Simulation summary

1. In$_5$Al$_2$P$_2$As$_5$ (space group R3m): DFT-PBEsol lattice constant a 4.179 angstrom, length of lattice vector c 71.78 angstrom, theoretical density 4.885 g cm⁻³, mean nearest-neighbor separation 2.534 angstrom
2. Pb3S2Se (space group P-3m1): DFT-PBEsol lattice constant a 4.215 angstrom, length of lattice vector c 20.67 angstrom, theoretical density 7.986 g cm⁻³, mean nearest-neighbor separation 2.974 angstrom
3. In3Ga4AlSe8 (space group P3m1): PBE+D3(BJ) lattice constant a 3.858 angstrom, length of lattice vector c 32.51 angstrom, theoretical density 5.080 g cm⁻³, mean nearest-neighbor separation 2.538 angstrom
4. FeCo$_2$Ni (space group P4/mmm), under biaxial strain of +1.2% in the (001) plane: DFT-PBEsol lattice constant a 2.474 angstrom, length of lattice vector c 6.978 angstrom, theoretical density 9.037 g cm⁻³, mean nearest-neighbor separation 2.458 angstrom, shortest Fe–neighbor distance in the first coordination shell 2.474 angstrom, first-shell Fe bond distance (max.) 2.489 angstrom
5. Cu$_2$InGaO$_4$ (space group C2/m): DFT-r2SCAN lattice constant a 11.62 angstrom, unit-cell parameter b 3.127 angstrom, length of lattice vector c 5.465 angstrom, theoretical density 6.355 g cm⁻³, mean nearest-neighbor separation 1.896 angstrom, cell angle beta (conventional cell) 98.51 °
6. Sr3Dy2CoCd4 (space group P4/mmm): DFT-PBE lattice constant a 3.833 angstrom, length of lattice vector c 19.56 angstrom
7. Rh3Co2Al5 (space group C2/m): DFT-PBE lattice constant a 12.50 angstrom, unit-cell parameter b 4.168 angstrom, length of lattice vector c 5.117 angstrom, theoretical density 7.272 g cm⁻³, mean nearest-neighbor separation 2.513 angstrom, cell angle beta (conventional cell) 105.9 °
8. NaNbO$_2$S (space group P4/mmm), pressure: 20 GPa: DFT-PBEsol lattice constant a 3.796 angstrom, length of lattice vector c 4.718 angstrom, theoretical density 4.394 g cm⁻³, mean nearest-neighbor separation 2.148 angstrom, shortest Na–neighbor distance in the first coordination shell 2.684 angstrom, first-shell Na bond distance (max.) 2.684 angstrom